First-principles data

Q: What does DFT (r2SCAN) give for Ca3CTe [I4/mmm]?
A: The density is 2.99 g/cm³, the energy above competing phases is 254 meV/atom, the cohesive energy is 3.84 eV/atom and the states at Fermi level is 0.55 per eV per atom.

Q: What does DFT (r2SCAN) give for HgAgF2 [I4/mmm]?
A: The density is 8.91 g/cm³, the energy above competing phases is 45 meV/atom and the cohesive energy is 2.49 eV/atom.

Q: What does DFT (r2SCAN) give for Mo2ZrO6 [P21/c]?
A: The density is 6.11 g/cm³, the energy above competing phases is 28 meV/atom, the cohesive energy is 6.40 eV/atom and the states at Fermi level is 0.09 per eV per atom.

Task: estimate the DFT (r2SCAN) result for Zr7C2 [P63/mmc].
Answer: density 6.27 g/cm³, energy above competing phases 29 meV/atom, cohesive energy 6.58 eV/atom and states at Fermi level 0.57 per eV per atom